DFT results

- Nb₆V (C2/m): r2SCAN meta-GGA average distance from the V site to its 8 nearest neighbors 2.779 angstrom